Calculated properties

compound  symmetry  case  functional  remark  result
MnNbPd14  P4/mmm  silver substituting for palladium (site 1 of 5), 1/28 substitution  DFT (r2SCAN)  -  mean density of states in a window of roughly ±0.4 eV centred on E_F 0.879 states/eV per atom; spin polarisation in the vicinity of the Fermi level -6.47 %; cell spin magnetic moment 9.898 μB; largest local spin magnetic moment μ_spin 4.098 μB
CuPd3Sr4  Pm  -  DFT-LDA  doubtful: it includes the strain energy of another functional's geometry  alloy formation enthalpy from the R-3m parent compounds SrCu and SrPd -41.11 meV/atom
ordered ZrSe0.5S1.5  Pm  -  r2SCAN+D3(BJ)  -  cell length a 5.949 Å; b lattice parameter 3.699 Å; unit cell dimension c 6.405 Å; mass density 4.213 g cm⁻³; average nearest-neighbor distance 2.580 Å; S–neighbour distance averaged over the 3 closest atoms 2.563 Å
Zr2VC  P63/mmc  (11-20) surface, 8.0 Å film  DFT (PBEsol)  -  electron work function 2.97 eV
CHf2Zn(11-20) surface  R-3m  d_slab = 6.5 Å  hybrid DFT (HSE06)  -  calculated band gap 0.00 eV
Ca2Rh2Sb  C2/c  -  DFT (r2SCAN)  -  atomic volume 21.9 Å³ per atom
Y2PdGa  P4/mmm  -  DFT (PBEsol)  -  mean density of states in a window of roughly ±0.4 eV centred on E_F 0.599 states/eV per atom
CaBi2O4  C2/m  -  hybrid DFT (HSE06)  -  calculated band gap 2.80 eV